| compound | space group | theory | remark | net magnetic moment [μB per atom] |
|---|---|---|---|---|
| BiPd2Sb | P-6m2, hexagonal | r2SCAN+rVV10 | - | 0.00 |
| Pd2Au3In3 | P4/mmm | r2SCAN+rVV10 | - | 0.00 |
| O14Tl3V5 | P31m, trigonal | r2SCAN meta-GGA | - | 0.00 |
| ditungsten boride | I4/mcm, tetragonal | r2SCAN+rVV10 | - | 0.00 |
| ZnInAsTe | Pmn21 | r2SCAN+rVV10 | - | 0.00 |
| Mg2Ga2Se5 | P-3m1 | r2SCAN+rVV10 | - | 0.00 |
| ScP3O9 | P-1 | r2SCAN meta-GGA | - | 0.00 |
| Cl3InV | P63cm, hexagonal | r2SCAN+rVV10 | - | 0.00 |
| SbAs | R3m | rev-vdW-DF2 | - | 0.00 |
| F36Mo3O4Sb4V | P1, triclinic | r2SCAN+rVV10 | the magnetic order is undecided | 0.02 |
| Nb2CS2 | R-3m | r2SCAN+rVV10 | - | 0.00 |
| HgPm2Se | P4/mmm, tetragonal | r2SCAN meta-GGA | 4f moments left out | 0.00 |
| Cu11Y3 | Immm, orthorhombic | r2SCAN+rVV10 | - | 0.00 |
| Y8RuSi7O28 | Cm | r2SCAN0 | - | 0.00 |
| half-Heusler MgAuSn | F-43m | r2SCAN+rVV10 | - | 0.00 |
| Ta2MoSeS5 | Cm | r2SCAN+rVV10 | - | 0.00 |
| Br24H32N7SbTe4 | P-43m, cubic | HSE06+D3 | - | 0.00 |
| strontium hafnate | Pnma, orthorhombic | r2SCAN meta-GGA | - | 0.00 |
| Pb4P3 | R-3m | r2SCAN+rVV10 | - | 0.00 |
| LaMg5Pd2 | Immm, orthorhombic | MS2 | - | 0.00 |
| Pd2S | Cmcm, orthorhombic | r2SCAN meta-GGA | - | 0.00 |
| In2Mg3Sr | C2/m, monoclinic | r2SCAN+rVV10 | - | 0.00 |
| Ho8Cr7O28(NO4) | I222 | HSEsol | 4f moments left out; the magnetic order is undecided | 0.15 |
| Hf3Se4 | P63/m, hexagonal | r2SCAN+rVV10 | - | 0.00 |